Within r2SCAN+rVV10//rev-vdW-DF2, SiH₃CH₃/IrSi(011) (b < a < c setting, Si-terminated) with 7.6 Si/nm² preadsorbed (1.57 nm² cell) (remark: the same calculation in rev-vdW-DF2 missed its lab check on clean surfaces) is found to have a chemisorption or physisorption energy (negative if bound) of -0.40 eV. Within RPBE//rev-vdW-DF2, SiH3CH3 adsorbed on Ni-terminated δ-Ni2Si(100) (axes b < a < c) precovered with 2.9 CH2CHCH2 per nm² (1.05 nm² cell) (remark: the same calculation in rev-vdW-DF2 missed its lab check on clean surfaces; the layer rearranges into a higher form than its reference, and a lower one may exist) is found to have a chemisorption or physisorption energy (negative if bound) of -0.27 eV. Within rev-vdW-DF2//r2SCAN+rVV10, a freestanding WS₂ monolayer with adsorbed N₂ (coverage 0.72 per nm², intact) (remark: not checked against measurements) is found to have an E_slab+ads − E_slab − E_ads,free of -0.09 eV. Within r2SCAN+rVV10//rev-vdW-DF2, Ir(EtCp)(chd) adsorbed on Ir(100) (chd: 1,3-cyclohexadiene) (remark: the same calculation in rev-vdW-DF2 missed its lab check; an adsorbed state has a lower form, perhaps behind a barrier) is found to have a chemisorption or physisorption energy (negative if bound) of -1.98 eV and an energy of formation from Ir(s), CH₄(g) and H₂(g) of 13.92 eV. Within rev-vdW-DF2//r2SCAN+rVV10, AlEt3 adsorbed on bare GaAs(110) (coverage 0.74 per nm², intact) (remark: the same calculation in r2SCAN+rVV10 missed its lab check; partly dissociated, with a bond stretched by over 18%; counts from the monomer, though the vapour can be largely dimers) is found to have an E_slab+ads − E_slab − E_ads,free of -1.26 eV. Within r2SCAN+rVV10, RuO4 adsorbed on bare β-Ga2O3(010) (coverage 0.73 per nm², intact) (remark: not checked against measurements; the gap nearly closes, so it's sensitive to the cell and method; the surface is metastable, as it has a lower form) is found to have an E_slab+ads − E_slab − E_ads,free of -1.91 eV. MoBr₄ adsorbed on the Mo(110) surface precovered with 7.1 × 10^14 CH₃/cm² (1.12 nm² cell) was studied in RPBE//rev-vdW-DF2 (remark: the same calculation in rev-vdW-DF2 missed its lab check on clean surfaces), where its chemisorption or physisorption energy (negative if bound) equals 1.40 eV. CO adsorbed on hydroxylated tetragonal SrTiO3(001), SrO-ended, with 3.3 OH that bridge two Sr and 3.3 lattice OH per nm² (coverage 0.83 per nm², intact) was studied in ωB97M-V//r2SCAN+rVV10 (remark: not checked against measurements; the real surface's reconstruction is left out; the surface is metastable, as it has a lower form; a bond of the surface opens), where its E_slab+ads − E_slab − E_ads,free equals -0.06 eV.